DFT results

compound	symmetry	method	result	measured
NiSiN2	P4_2/mmc	r2SCAN	net moment 0.00 μB/atom	-
NbRuS4	Imm2	r2SCAN+rVV10	volume 18.4 Å³/atom	-
(01-12) ScZr2NbFe8 surface	R3m	r2SCAN+rVV10	surface energy 2.67 J/m2	-
Na3Sn	Fm-3m	r2SCAN	density 2.82 g/cm³; energy above competing phases 45 meV/atom; cohesive energy 1.81 eV/atom; states at Fermi level 0.66 per eV per atom	-
ε-TiO	-	r2SCAN	energy of formation -2.80 eV/atom	TiO (cubic, Fm-3m): formation enthalpy = -519.7 kJ/mol (298 K)
ZnSnO	Cm	r2SCAN+rVV10	energy of formation -0.99 eV/atom	-
Hf2Ti3C4	C2/m	r2SCAN	shear modulus 153 GPa; Young's modulus 366 GPa	-
MnAs2O6	P-31m	r2SCAN	energy of formation -1.53 eV/atom	-